Compound; Case; Theory; Remark; C_Q (e²qQ/h) of ¹⁷O [MHz]
amorphous InGaZnO₄ quenched at 3 K/ps; "O atom (bonded to 2 In and 1 Ga; 3.78 Å from the defect) at an O vacancy (charge 0; the missing O was bonded to 1 Ga and 3 Zn; nearest metals Ga at 1.6 Å, Zn at 1.8 Å, Zn at 1.8 Å, Zn at 3.1 Å and Ga at 3.4 Å)"; HSE06 on r2SCAN geometries; "such values missed their lab check; a learned potential made the glass"; 5.76
amorphous In2O3; "O atom (bonded to 4 In; 3.23 Å from the defect) at an O vacancy (charge +2; the missing O was bonded to 4 In; nearest metals In at 2.1 Å, In at 2.2 Å, In at 2.3 Å, In at 2.7 Å and In at 3.5 Å)"; LAK on r2SCAN geometries; "such values missed their lab check; a learned potential made the glass; the structure isn't a minimum in HSE06; includes a lasting rearrangement of the glass; the sign means little, as η is near 1"; 2.31